Q: What does MACE-MPA-0 (machine-learned potential) give for OsRuB₄ (space group Pmm2, orthorhombic)?
A: The volume per atom is 8.9 A^3/atom.